formula; case; theory; remark; transition-state Bader charge q of the reacting indium atom [e]
bare InAs(110); etch step Br2(g) → Br (on 1 As) + Br (on 1 In) (Br2 breaking its Br-Br bond), 1.57 nm² cell; r²SCAN+rVV10; "the saddle may be that of another motion; charges from the smooth valence density"; 0.82